First-principles data

Task: estimate the LDA result for Mg-Ti co-doped wurtzite GaN with 16.7% Mg and 16.7% Ti on the cation sites ((0001) film with ε_xx = ε_yy = -2% in the film plane, one Ga32Mg8Ti8N48 SQS supercell, all dipoles reversed together via the layered hexagonal structure) (remark: not checked against measurements).
Answer: switching barrier 490.5 meV per formula unit, energy of the reversed state relative to the start, with the dopants left in place 0.9 meV per formula unit and spontaneous polarization (half the charge switched along c) 138.6 μC/cm²

Q: What does HSE06 ΔSCF give for an In atom (bonded to 5 O at 2.01 to 2.33 Å; 4.0 Å from the defect's centre; 0.7 Å into the amorphous SiO2 from the interface) at an O vacancy with added N (charge +5; 2.1 Å into the amorphous InGaZnO4 from the interface) in a stack of a-SiO2/a-InGaZnO4 stack (remark: atoms' shifts narrowly missed their lab check; one small model of the interface; includes a wider rearrangement of the stack; an unsure alignment; atoms move off their sites; the passivant doesn't stay bonded at the defect)?
A: The core-level In 3d binding-energy shift (relative to the same atom without the defect) is 2.25 eV.

Task: estimate the PBEsol on rescaled r²SCAN geometries result for Al on one Ru site paired with Cl displaced from the center of a second, vacant Ru site in Ru in P6_3/mmc (cell with 96 lattice sites, actual separation 3.15 Å, nominal site separation 2.65 Å, no bridging host atom, Cl 4-fold coordinated to Ru) (remark: the same calculation in r2SCAN missed its lab check on indium's pairs in Cu and Ag; may include binding to the vacancy beside Cl; the interaction reaches far, so further shells and periodic images may matter).
Answer: binding energy (positive if they attract) 0.248 eV

Q: What does rev-vdW-DF2//r²SCAN+rVV10 give for the reaction H(surface) + 1/2 I2(g) → I(surface) + 1/2 H2(g) on H-covered 4H-SiC(0001) face (H:Si = 1:1 in the top layer) after 1.0 H per nm² are replaced by I (simulation cell with a 0.98 nm² cross-section parallel to the surface) (remark: r2SCAN+rVV10 missed its lab check on metals; on the hexagonally stacked one of this polytype's two terraces)?
A: The mean reaction energy (from zero up to this coverage) is -0.82 eV.

Task: estimate the r²SCAN on HSE06 geometries result for a pair made of an Al substitutional on Mg and a Sc substitutional on Mg (Al_Mg–Sc_Mg) in rock-salt MgO (charge +1, spin 1/2, about C2v symmetry, nucleus: Sc with 6 O at 2.13 to 2.20 Å, part of the defect and with the most spin) (remark: not checked against measurements).
Answer: quadrupole coupling eQVzz/h of ⁴⁵Sc 5.06 MHz

Q: What does rev-vdW-DF2 give for the reaction Rh(acac)3* → Rh(CH3C(O)CC(CH3)O)(acac)2* + H* on Al/Rh-terminated RhAl(110) (acac: acetylacetonate) (remark: this method missed its lab check; the barrier may be far too high, as the path may not begin at the reactant's lowest pose)?
A: The activation barrier from the adsorbed reactant is 1.23 eV and the energy of the transition state relative to the gas-phase reactant is -0.32 eV.

Task: estimate the r2SCAN result for C diffusion along the coincidence interface of Ru(0001) with Ta-terminated WC-type TaN(0001) (coincidence-site match of 16:13 surface cells, θ = 13.9°, TaN strain 2.2%, 2.2%) (remark: this method missed its lab check; an idealized interface).
Answer: migration barrier of the interstitial C (along [2-1-10]) 2.88 eV and migration barrier of the interstitial C (along [01-10]) 2.88 eV

Q: What does r²SCAN with semicore states give for an O atom (bonded to 3 Ga at 1.88 to 1.89 Å) in amorphous Ga-Zn oxide (Ga:Zn = 5:1) (defect-free, quenched sample 5) (remark: such values missed their lab check; a learned potential made the glass)?
A: The quadrupole coupling C_Q of ¹⁷O is 6.09 MHz.

Q: What does r²SCAN+rVV10 give for the reaction N-H* + Ti(OiPr)4 → N-Ti(OiPr)3* + iPrOH (first ligand exchange) on AlN(10-10) passivated with one NH2 group per top-layer Al and one H atom per top-layer N (calculated in a cell of 0.93 square nanometers) (remark: this method missed its lab check on barriers)?
A: The overall barrier (largest rise from any state to a later one, desorption included) is 1.13 eV.

Task: estimate the r²SCAN+rVV10 result for the etch step (*NH)(*O)2SiF + HCl(g) → (*NH)(*O)SiClF + *OH (HCl breaking the Si-O back bond; NH in place of one of the site's O neighbours) on hydroxylated (101) face of α-cristobalite (SiO2) bearing 4.9 Q³ silanols per nm² (computational cell spanning 1.63 nm² in the surface plane).
Answer: change in the cell's outward dipole (with the products adsorbed, from the surface before the step) -0.20 e Å

Task: estimate the r²SCAN on HSE06 geometries result for Ir on Zr's site in monoclinic ZrO2 in P21/c (charge 0, spin 1/2, about C1 symmetry, nucleus: O with 1 Ir at 2.12 Å and 3 Zr at 2.18 to 2.41 Å, 2.12 Å from the atom with the most spin) (remark: in a test radical the isotropic part was over 25% off the all-electron value).
Answer: isotropic ¹⁷O hyperfine coupling a -6.97 MHz and axial ¹⁷O hyperfine coupling b (A∥ = a + 2b) -4.47 MHz

Q: What does LAK on r²SCAN geometries give for a Ga atom (with a share of the trapped electrons; neighbours O at 1.90, 2.07 and 2.23 Å; nearest metal Ga at 2.99 Å; 1.5 Å from the defect) at an O vacancy (charge 0; the missing O was bonded to 3 Ga; nearest metals Ga at 1.5 Å, Ga at 2.0 Å, Ga at 2.1 Å, In at 3.5 Å and Ga at 3.7 Å) in amorphous In-Ga oxide (In:Ga = 1:5) (remark: such values missed their lab check; a learned potential made the glass; the sign means little, as η is near 1)?
A: The quadrupole coupling C_Q of ⁷¹Ga is 31.0 MHz and the field-gradient asymmetry η is 0.98.

Task: estimate the RPBE ΔSCF on r²SCAN+rVV10 geometries result for a surface Pd atom (bonded to 9 Pd, and to 2 C of the adsorbate; 0.1 Å above the adsorbate-free surface's top heavy atom; one of 2 alike) beside intact adsorbed pyridine on bare Pd(111) (coverage 0.95 per nm²) (remark: its lab check passed, but had no case like this).
Answer: core-level Pd 3d5/2 binding energy (from the Fermi level, calibrated to one measured line) 335.67 eV and core-level Pd 3d5/2 binding-energy shift (relative to the substrate's own line) 0.58 eV

Q: What does r2SCAN give for CoAl in Pm-3m ([110] tensile deformation with full transverse and shear relaxation) (remark: run without spin, though a magnetic state lies lower at the highest stress)?
A: The transverse strain (along [001], at 1% tensile strain) is -0.3 %, the transverse strain (along [001], at 2.5% tensile strain) is -0.7 %, the transverse strain (along [001], at 5% tensile strain) is -1.3 %, the transverse strain (along [001], at 7.5% tensile strain) is -1.7 % and the transverse strain (along [001], at 10% tensile strain) is -2.1 %.

Task: estimate the harmonic transition-state theory on r²SCAN+rVV10//rev-vdW-DF2 result for the Al(C2H5)I2* → Al(C2H5)I* + I* step on a θ-CuAl2(101) slab with mixed Al/Cu termination (remark: the same calculation in rev-vdW-DF2 missed its lab check on barriers).
Answer: log10 of the forward rate constant in s⁻¹ (200 °C) 12.4, log10 of the forward rate constant in s⁻¹ (300 °C) 12.4, log10 of the forward rate constant in s⁻¹ (400 °C) 12.4, log10 of the backward rate constant in s⁻¹ (300 °C, per site at unit coverages) 11.4 and log10 of the reaction probability per collision from the gas (300 °C) 0.0

Q: What does ωB97X-D3(BJ) give for the reactant complex of the gas-phase ligand exchange Ir(acac)(cod) + Al(CH3)3 → Ir(CH3)(cod) + Al(acac)(CH3)2 (singlet; acac: acetylacetonate, cod: 1,5-cyclooctadiene)?
A: The Ir-O distance (bond that the reaction breaks) is 2.09 Å, the Ir-O Mayer bond order (bond that the reaction breaks) is 0.62, the Al-C distance (bond that the reaction breaks) is 1.98 Å, the Al-C Mayer bond order (bond that the reaction breaks) is 0.99, the Ir-C distance (bond that the reaction forms) is 3.23 Å and the Ir-C Mayer bond order (bond that the reaction forms) is 0.11.